Computed values

Cd<sub>2</sub>RbAs<sub>2</sub>H (I4mm) by r²SCAN → mean atomic volume 25 Å³/atom
Ir<sub>2</sub>SrSiP (I4mm) by anisotropic Eliashberg theory in PBEsol → T<sub>c</sub> obtained by solving the anisotropic Eliashberg equations 0.0 K
TaCaNaSe<sub>2</sub>S<sub>2</sub> (Pnma) by HSE06 → calculated energy gap 3.1 eV
Pd<sub>2</sub>LaGe<sub>2</sub> (I4/mmm), element: Ge by PBEsol, harmonic → PBEsol frequency of the lowest zone-center optical mode (imaginary given as negative) 50 1/cm, PBEsol maximum zone-center phonon frequency without the nonanalytic term 229 1/cm, PBEsol-calculated frequency of the lowest-lying cell-doubling phonon (negative for an unstable mode) 21 1/cm, most negative phonon frequency (PBEsol, 0 if no imaginary modes) 0 1/cm, PBEsol highest phonon frequency ω<sub>max</sub> 234 1/cm, PBEsol mean phonon frequency ⟨ω⟩ 130 1/cm
CrSbO<sub>4</sub> (I4<sub>1</sub>md) by r2SCAN+U → conduction-band effective mass 0.39 m₀
ScNiAs (F-43m) by HSE06 with spin-orbit coupling → calculated energy gap 0.7 eV
PbSrSeS (R3m) by r2SCAN+rVV10 → formation energy per atom -1.5 eV/atom
Zr<sub>3</sub>AsTe<sub>3</sub> (P6<sub>3</sub>/m) by r2SCAN+rVV10 → intraband plasma frequency maximised over crystal directions 2.65 eV, plasma frequency anisotropy ω<sub>p</sub>,max/ω<sub>p</sub>,min 1.81